Computed values

Calculations on Si3As4 in C2/m with DFT (r2SCAN) yield a mass per unit volume of 3.48 g/cm^3, a formation energy with respect to competing phases of 45 meV atom⁻¹ and an atomization energy per atom of 3.71 eV/atom.
With r2SCAN+rVV10, we obtain for Li2PbSnBi5Sb in R3m a shear modulus μ of 19 GPa and a Young modulus of 48 GPa.
With DFT (r2SCAN), we obtain for rhombohedral magnesium molybdenum oxide (Mg2Mo3O8) in R3m, no. 160 a mass per unit volume of 5.23 g/cm^3, a formation energy with respect to competing phases of 94 meV atom⁻¹ and an atomization energy per atom of 5.65 eV/atom.
Calculations on tetragonal zirconium nitride (Zr6N5) in P4/mmm, no. 123 with DFT (r2SCAN) yield a phonon-limited resistivity at 300 K along the most conductive direction (r2SCAN) of 50.16 μΩ·cm, a ratio of the largest to the smallest principal resistivity calculated with r2SCAN of 1.25, a Ziman resistivity ρe-ph at T = 77 K (r²SCAN) of 5.97 μΩ·cm, a phonon-limited (1/ρ)(dρ/dT) at T = 300 K from r2SCAN of 0.413 % per K, a Drude momentum relaxation time at T = 300 K calculated with r²SCAN of 4.3 fs and a r2SCAN plasma frequency of 4.61 eV.